Computed values

Compound & Symmetry & Case & Method & Result \\
\hline
NbWS$_{2}$Se$_{2}$ & No. 8 & isolated sheet, 2-layer & LDA & D(E) averaged from about 0.2 eV below to about 0.2 eV above E$_{F}$ 0.630 states/eV per atom \\
ThCd3 & - & (0001) film, about 10 Å thick & r²SCAN+SOC & D(E) averaged from about 0.2 eV below to about 0.2 eV above E$_{F}$ 0.609 states/eV per atom \\
SnCd2Te3 & I4/mmm & (100) surface, 6.6 Å film & PBE & D(E) averaged from about 0.2 eV below to about 0.2 eV above E$_{F}$ 0.388 states/eV per atom \\
PdNiGe & P4/nmm & (001) surface, 12.4 Å film & PBEsol & D(E) averaged from about 0.2 eV below to about 0.2 eV above E$_{F}$ 0.193 states/eV per atom \\
Ta$_{2}$W$_{2}$Mo & No. 42 & - & PBEsol & D(E) averaged from about 0.2 eV below to about 0.2 eV above E$_{F}$ 0.550 states/eV per atom \\
B2 NiMn & Pm-3m & (110) surface, 12.2 Å film & revPBE & D(E) averaged from about 0.2 eV below to about 0.2 eV above E$_{F}$ 0.585 states/eV per atom; spin polarization near the Fermi level -35.08 %; max. atomic spin moment m$_{s}$ 3.757 μB \\
RuIr & No. 187 & (11-20)-oriented surface, film thickness 8.1 Å & PW91 & D(E) averaged from about 0.2 eV below to about 0.2 eV above E$_{F}$ 1.524 states/eV per atom \\
TaWSi$_{4}$ & No. 65 & (010)-oriented surface, film thickness 4.0 Å & PBE & D(E) averaged from about 0.2 eV below to about 0.2 eV above E$_{F}$ 1.070 states/eV per atom \\
L11 PtCu & No. 166 & - & BLYP & D(E) averaged from about 0.2 eV below to about 0.2 eV above E$_{F}$ 0.410 states/eV per atom; Fermi-surface average of v$_{F}$ 7.665 10⁵ m/s \\
InNbSi$_{2}$ & No. 160 & - & PBEsol & D(E) averaged from about 0.2 eV below to about 0.2 eV above E$_{F}$ 0.436 states/eV per atom; Fermi-surface average of v$_{F}$ 4.571 10⁵ m/s \\
Ca$_{2}$P & No. 166 & (10-11)-oriented surface, film thickness 10.6 Å & r2SCAN & D(E) averaged from about 0.2 eV below to about 0.2 eV above E$_{F}$ 0.462 states/eV per atom \\
RuRh & No. 166 & (11-20)-oriented surface, film thickness 8.0 Å & revPBE & D(E) averaged from about 0.2 eV below to about 0.2 eV above E$_{F}$ 1.439 states/eV per atom \\